Simulation summary

1. MnFeSi4 (space group P4/mmm): MS0 DOS near E_F (about ±0.4 eV) 0.363 states/eV per atom, spin polarization around the Fermi energy -19.64 %, largest atomic spin magnetic moment 0.787 Bohr magnetons
2. Hf3Ge2 (space group P4/mbm), Co substituting for Hf (6-fold site), 16.7% Co: r2SCAN+SOC DOS near E_F (about ±0.4 eV) 0.536 states/eV per atom
3. CoAu5Sn2 (space group Pm, monoclinic): HISS DOS near E_F (about ±0.4 eV) 0.261 states/eV per atom, spin polarization around the Fermi energy -0.52 %, largest atomic spin magnetic moment 1.932 Bohr magnetons
4. Ru2CoAgAl4 (space group R-3m, rhombohedral): HSEsol DOS near E_F (about ±0.4 eV) 0.296 states/eV per atom
5. CaAuBi (space group Cmc2_1, orthorhombic), neutral gold vacancy (V_Au), 24 atoms per supercell: HSE06 hybrid DFT (remark: doubtful: the average over energy may be far from the value at the Fermi level itself, and can even change the other way) DOS near E_F (about ±0.4 eV) 0.133 states/eV per atom
6. Sr2Ag3InGa4 (space group P-4m2, tetragonal), neutral indium interstitial (In_i), 30 atoms per supercell: r2SCAN+SOC DOS near E_F (about ±0.4 eV) 0.372 states/eV per atom
7. Zr2In9 (space group P-3), neutral In vacancy (10-fold site), 33-atom cell: HSE06 hybrid DFT DOS near E_F (about ±0.4 eV) 0.342 states/eV per atom
8. Au2Cu13 (space group P-1, triclinic), palladium substituting for gold (Pd_Au), on 1 of 4 sublattice sites: DFT-LDA DOS near E_F (about ±0.4 eV) 0.290 states/eV per atom